{"compound": "interstitial hydrogen close to the interface of o-Hf₀.₅Zr₀.₅O₂(100) with amorphous SiO₂", "system": "amorphous SiO₂ layer, 2.8 Å away from interface 2, bonded to 1 oxygen when the charge is +1, and to 1 silicon and 1 zirconium when it is -1", "method": "HISS", "remark": "one site in one model; its depth differs with its charge; the same calculation in HSE06 missed its lab check", "disproportionation energy U_eff for 2 D^q → D^(q+1) + D^(q−1), q = 0 [eV]": -2.67}
{"compound": "amorphous SiO2", "system": "one He atom, at one cell's lowest site, centred 3.03 Å from the nearest atom of the undisturbed glass, closest contact He to O 3.04 Å", "method": "r2SCAN on r2SCAN+rVV10 geometries", "remark": "not checked against measurements; a learned potential made the glass", "energy of solution from the gas phase (negative if energetically favourable) [eV]": 0.00}
{"compound": "aqueous cleavage of the Si-Si bond of SiH-Si at a corner of a ten-atom cage cut from silicon and capped with H, as on a (111) face (a cluster model of silicon) by HF", "system": "1 M etchant, 3 more waters treated explicitly, associative channel", "method": "ωB97M-V/SMD//B3LYP-D4", "remark": "this method missed its lab check", "gas-phase electronic contribution to ΔG‡ at 25 °C [kJ mol⁻¹]": 127.8, "ΔΔG‡_solv (continuum model, 25 °C) [kJ mol⁻¹]": -48.2, "zero-point energy contribution to the Gibbs free energy of activation at 25 °C [kJ mol⁻¹]": -2.7, "thermal enthalpy term ΔH‡_therm of the Gibbs energy of activation at 25 °C [kJ mol⁻¹]": 4.2, "entropy correction (-TΔS) to the Gibbs activation energy at 25 °C [kJ mol⁻¹]": 43.4}
{"compound": "gaseous AsMe2(NCO)", "system": "name: (isocyanato)dimethylarsine", "method": "r2SCAN-D4//ωB97X-D3(BJ)", "remark": "not checked against measurements", "vertical ionization energy [eV]": 8.92, "adiabatic ionization energy (AIE) [eV]": 8.45, "adiabatic electron affinity (anion is a weakly bound complex of fragments) [eV]": 0.42, "anion VDE (anion is a weakly bound complex of fragments) [eV]": 2.68}